First-principles data

Compound & Space group & Case & Method & Remark & Result \\
\hline
chalcopyrite lithium indium ditelluride & - & - & r²SCAN & - & atomic volume 33.4 Å³ per atom \\
triclinic Se$_5$S$_3$ & P1, triclinic & under an applied pressure of 6 GPa & HSE06+D3 & - & calculated minimum vertical band gap 1.934 eV \\
monoclinic CaSF & C2/m, monoclinic & at the lattice parameters of BaSF & SOGGA & - & wavenumber of the lowest-lying optical phonon at the Brillouin zone centre (negative if imaginary) -60.41 1/cm \\
ZrNb2W3 & P4/mmm & - & r²SCAN & - & density 13.13 g cm⁻³; avg. NN distance r$_{NN}$ 2.800 Å; unit-cell edge length a 3.247 Å; unit cell dimension c 9.939 Å; mean Zr-site bond distance (CN = 8) 2.916 Å \\
rhombohedral ordered PbS$_{0.25}$Se$_{0.25}$Te$_{0.5}$ & R$\bar{3}$m, rhombohedral & - & r2SCAN+rVV10 & - & atomic volume 30.7 Å³ per atom \\
triclinic ZrAg$_2$Cs$_2$S$_3$Se & P1, triclinic & - & GGA-PBEsol & doubtful & CBM effective mass 0.35 mₑ \\
KNa2Au3SbAs & R3m & - & LDA & - & frequency of the highest optical mode at Γ in the computed cell 243.8 1/cm \\
trigonal VZnF$_6$ & P312, trigonal & at the lattice parameters of ZnNbF$_6$ & GGA-PBEsol & without LO-TO splitting & highest phonon wavenumber at q = 0 (without LO–TO splitting) 592 1/cm \\